Computed values

Compound  Method  Remark  Segregation energy from the same defect in bulk WSi2 (negative if bound) [eV]
diffusion of the interstitial O along the (114)[1-10] symmetric tilt grain boundary in C11b WSi2  DFT-r2SCAN  not checked against measurements  -2.86